DFT results

At the PET-MAD-S 1.6 (machine-learned potential) level, a neutral Ta vacancy (site 1 of 3) in Ta5Cr (space group Cmmm) (24-atom cell, Ta-rich) shows an E$_{f}$ of 3.9 eV.
According to PET-OMat-S (machine-learned potential), a neutral Rh vacancy in Rh6BSn4 (space group P63/mmc) (44-atom cell, from the pure elements) has an E$_{f}$ of 1.1 eV.
At the optB88-vdW level, neutral Se on the Te site (SeTe) in NbCu$_{3}$Se$_{3}$Te (space group R3m) (32-site supercell, all Δμ = 0 relative to the elemental phases) (remark: doubtful: it includes the strain energy of another functional's geometry) shows an E$_{f}$ of -0.5 eV.
According to HSE06, a neutral Y vacancy (VY) (next to 3 S and 3 Se) in PtY$_{8}$Se$_{3}$S$_{4}$ (space group R-3m) (64-site supercell, all Δμ = 0 relative to the elemental phases) (remark: doubtful: it includes the strain energy of another functional's geometry) has an E$_{f}$ of 1.2 eV.